r2SCAN gives Cu$_{2}$ZnI$_{4}$ (space group I$\bar{4}$2m) (-1% uniaxial strain along [100]) a c-axis length of 11.96 Å, a ρ$_{calc}$ of 5.311 g/cm³, a ⟨d$_{NN}$⟩ of 2.614 Å, a min. I–1NN distance of 2.611 Å, a longest I bond length in the first coordination shell of 2.631 Å and an average lateral strain of 0.350 %.
PBEsol gives NaDyS2 (space group R-3m) (-1% biaxial strain in the (11-20) plane) a c-axis length of 19.53 Å, a ρ$_{calc}$ of 4.782 g/cm³, a ⟨d$_{NN}$⟩ of 2.738 Å, a min. Dy–1NN distance of 2.700 Å, a longest Dy bond length in the first coordination shell of 2.714 Å and an out-of-plane strain ε$_{⊥}$ for the (11$\bar{2}$0) orientation of 0.523 %. Experimentally, unstrained NaDyS2 (α-NaFeO2 type, R-3m) has a = 3.978, c = 19.92 Å (X-ray diffraction).
r2SCAN gives K2Na2OSe (space group P4mm) (-1.6% biaxial strain in the (100) plane) a c-axis length of 6.964 Å, a ρ$_{calc}$ of 2.775 g/cm³, a ⟨d$_{NN}$⟩ of 2.665 Å, a min. Na–1NN distance of 2.453 Å and a longest Na bond length in the first coordination shell of 2.501 Å.
r2SCAN gives BaCdOPo (space group P6$_{3}$mc) (+1.5% biaxial strain in the (10-10) plane) a c-axis length of 13.70 Å, a ρ$_{calc}$ of 6.528 g/cm³, a ⟨d$_{NN}$⟩ of 2.455 Å, a min. Ba–1NN distance of 2.642 Å, a longest Ba bond length in the first coordination shell of 2.674 Å and an out-of-plane strain ε$_{⊥}$ for the (10$\bar{1}$0) orientation of -1.256 %.